Computed values

Within CCSD(T)//ωB97X-D3(BJ), dissociative electron capture by HCl yielding Cl⁻ + H in the gas phase (remark: not checked against measurements) is found to have a 0 K thermochemical threshold energy of 0.84 eV.
Within r²SCAN-D4//ωB97X-D3(BJ), the gas-phase dissociative ionization e⁻ + SiF2(NHMe) → SiF2⁺ + NHMe + 2 e⁻ (remark: not checked against measurements) is found to have a 0 K thermochemical threshold energy of 12.87 eV.
Within ωB97M-V//ωB97X-D3(BJ), the gas-phase dissociative electron attachment e⁻ + InMe2(acac) → InMe2 + acac⁻ (acac: acetylacetonato) (remark: not checked against measurements) is found to have a 0 K thermochemical threshold energy of 1.40 eV.
the gas-phase dissociative ionization e⁻ + 2-C4F6 → CF3CC + CF3⁺ + 2 e⁻ (parent molecule: hexafluoro-2-butyne) was studied in PBE0-D3(BJ)//ωB97X-D3(BJ), where its 0 K thermochemical threshold energy equals 14.36 eV.
the gas-phase electron-impact dissociative ionization e + Sb(SiH₃)₂ → Sb(SiH₃)⁺ + SiH₃ + 2e was studied in PBE0-D3(BJ)//ωB97X-D3(BJ) (remark: not checked against measurements), where its 0 K thermochemical threshold energy equals 10.65 eV.
Within r²SCAN-D4//ωB97X-D3(BJ), the reaction FeBr₂(CO)₄(g) + e⁻ → FeBr(CO)₄⁺(g) + Br⁻(g) + e⁻ (remark: not checked against measurements; a ground state's spin is unsure) is found to have a 0 K thermochemical threshold energy of 6.95 eV.
the gas-phase dissociative electron attachment e⁻ + InMe(SiMe3) → InMe⁻ + SiMe3 was studied in PBE0-D3(BJ)//ωB97X-D3(BJ) (remark: not checked against measurements), where its 0 K thermochemical threshold energy equals 0.89 eV.
the gas-phase electron-impact dissociative ionization e + RuOBr₂ → RuOBr⁺ + Br + 2e was studied in r²SCAN-D4//ωB97X-D3(BJ) (remark: not checked against measurements; a ground state's spin is unsure), where its 0 K thermochemical threshold energy equals 12.37 eV.
the gas-phase dissociative electron attachment e⁻ + Zn(NEt2)2 → Zn(NEt2)⁻ + NEt2 was studied in PBE0-D3(BJ)//ωB97X-D3(BJ) (remark: not checked against measurements), where its 0 K thermochemical threshold energy equals 1.73 eV.
the gas-phase dissociative ionization e⁻ + Sb(OMe)2 → Sb(OMe)⁺ + OCH3 + 2 e⁻ was studied in B2GP-PLYP-D3(BJ)//ωB97X-D3(BJ) (remark: not checked against measurements), where its 0 K thermochemical threshold energy equals 10.51 eV.
Within B2GP-PLYP-D3(BJ)//ωB97X-D3(BJ), the gas-phase dissociative electron attachment e⁻ + TeS → Te + S⁻ (remark: not checked against measurements) is found to have a 0 K thermochemical threshold energy of 1.22 eV.
the gas-phase DEA channel Si(NH₃) + e⁻ → Si⁻ + NH₃ was studied in B2GP-PLYP-D3(BJ)//ωB97X-D3(BJ) (remark: not checked against measurements), where its 0 K thermochemical threshold energy equals -0.34 eV.